Simulation summary

layered hexagonal (held flat) AlN with Mg on 6.25% of the cation sites and Mo on 2.08% of the cation sites, stress-free, one quasi-random Al44Mg3MoN48 cell by LDA (remark: not checked against measurements) => energy relative to the wurtzite phase 133.9 meV per formula unit
B3-type AlN with cation-site occupancies of 4.17% Sr and 4.17% Ge, stress-free, one quasi-random Al44Sr2Ge2N48 cell by PBEsol (remark: not checked against measurements) => energy relative to the wurtzite phase 60.0 meV per formula unit
zinc blende AlN with C on 2.08% of the anion sites and O on 2.08% of the anion sites, stress-free, Al48CN46O cell by HSE06 on r2SCAN+rVV10 geometries (remark: not checked against measurements) => energy relative to the wurtzite phase 54.5 meV per formula unit
rock salt Al0.67Sc0.33N with Zn on 8.33% of the cation sites and O on 8.33% of the anion sites, stress-free, one quasi-random Al28Sc16Zn4N44O4 cell by LDA (remark: the same calculation in r2SCAN+rVV10 missed its lab check) => energy relative to the wurtzite phase 36.9 meV per formula unit
layered hexagonal (held flat) GaN with Be on 4.17% of the cation sites and Ge on 4.17% of the cation sites, stress-free, one quasi-random Ga44Be2Ge2N48 cell by LDA (remark: not checked against measurements) => energy relative to the wurtzite phase 475.3 meV per formula unit
Sr/Hf co-substituted AlN in the layered hexagonal phase, kept flat, with cation-site fractions of 8.33% and 8.33%, respectively, stress-free, one quasi-random Al40Sr4Hf4N48 cell by r2SCAN+rVV10 (remark: not checked against measurements) => energy relative to the wurtzite phase 262.5 meV per formula unit
layered hexagonal (held flat) ZnO with Li on 4.17% of the cation sites and Al on 4.17% of the cation sites, stress-free, one quasi-random Zn44Li2Al2O48 cell by PBEsol (remark: not checked against measurements) => energy relative to the wurtzite phase 107.6 meV per formula unit
Mg/Ge co-substituted GaN in the layered hexagonal phase, kept flat, with cation-site fractions of 4.17% and 4.17%, respectively, stress-free, one quasi-random Ga44Mg2Ge2N48 cell by PBEsol (remark: not checked against measurements) => energy relative to the wurtzite phase 446.3 meV per formula unit
zinc blende Al0.75Sc0.25N with Zn on 8.33% of the cation sites and Zr on 8.33% of the cation sites, stress-free, one quasi-random Al28Sc12Zr4Zn4N48 cell by PBEsol (remark: not checked against measurements) => energy relative to the wurtzite phase 96.0 meV per formula unit
Sr/Hf co-substituted AlN in the layered hexagonal phase, kept flat, with cation-site fractions of 12.5% and 12.5%, respectively, stress-free, one quasi-random Al36Sr6Hf6N48 cell by PBEsol (remark: not checked against measurements) => energy relative to the wurtzite phase 162.5 meV per formula unit
B3-type AlN with cation-site occupancies of 8.33% Ca and 8.33% Sn, stress-free, one quasi-random Al40Ca4Sn4N48 cell by HSE06 on r2SCAN+rVV10 geometries (remark: not checked against measurements) => energy relative to the wurtzite phase 40.2 meV per formula unit
B3-type GaN with cation-site occupancies of 12.5% Sr and 12.5% Ge, stress-free, one quasi-random Ga36Sr6Ge6N48 cell by r2SCAN (remark: not checked against measurements) => energy relative to the wurtzite phase 6.2 meV per formula unit